Computed values

formula, symmetry, case, functional, substitution energy [eV]
LaIr2Ga2, No. 139, "Sn_Ga, on 1 of 10 sublattice sites", hybrid DFT (HSE06), 0.57